DFT results

| compound | symmetry | case | method | result |
|---|---|---|---|---|
| TiSnPtS6 | P3m1, trigonal | [1-100], [11-20] shear strain component = +1.8% | r²SCAN+D3(BJ) | lowest zone-centre optic mode frequency (negative when imaginary) 23.09 cm⁻¹ |
| Ba2Sc2O5 | P4/mmm, tetragonal | P = 6 GPa | DFT-HSE06 | lowest zone-centre optic mode frequency (negative when imaginary) 91.72 cm⁻¹ |
| InBY4Sb6 | Cm, monoclinic | - | MACE-MPA-0 (machine-learned potential) | lowest zone-centre optic mode frequency (negative when imaginary) 17.12 cm⁻¹ |
| Bi3S3O2 | I4/mmm, tetragonal | uniaxial strain ∥ [100]: +3% | rVV10 | lowest zone-centre optic mode frequency (negative when imaginary) -32.17 cm⁻¹ |
| Ba3Hf2O7 | I4/mmm, tetragonal | - | SevenNet-0 (machine-learned potential) | lowest zone-centre optic mode frequency (negative when imaginary) 60.40 cm⁻¹ |
| NaLaIn2Cl6 | R3, rhombohedral | - | DFT-PBEsol | lowest zone-centre optic mode frequency (negative when imaginary) 43.15 cm⁻¹; direction-averaged optical dielectric constant 3.532; mean long-wavelength refractive index 1.879; birefringence n_∥ − n_⊥ relative to the optic axis -0.024 |
| HfIr | P4/mmm, tetragonal | - | DFT-HSE06 | lowest zone-centre optic mode frequency (negative when imaginary) 125.0 cm⁻¹ |
| TiCu2Al | Fm-3m | +1.6% biaxial strain in the (001) plane | PET-OMat-S (machine-learned potential) | lowest zone-centre optic mode frequency (negative when imaginary) 137.3 cm⁻¹ |
| NbPt3 | Pm-3m, cubic | biaxially strained by +0.5% in the (001) plane | DFT-PBEsol | lowest zone-centre optic mode frequency (negative when imaginary) 103.3 cm⁻¹ |
| Zr2CdN | Cmcm, orthorhombic | - | DFT-HSE06 | lowest zone-centre optic mode frequency (negative when imaginary) 61.10 cm⁻¹ |
| hydrogen chloride phase III | - | P = 1 GPa | PET-OMAD-S+D3(BJ) (machine-learned potential) | lowest zone-centre optic mode frequency (negative when imaginary) 66.05 cm⁻¹ |
| Hf3ZrS8 | P-3m1, trigonal | - | rVV10 | lowest zone-centre optic mode frequency (negative when imaginary) 53.73 cm⁻¹ |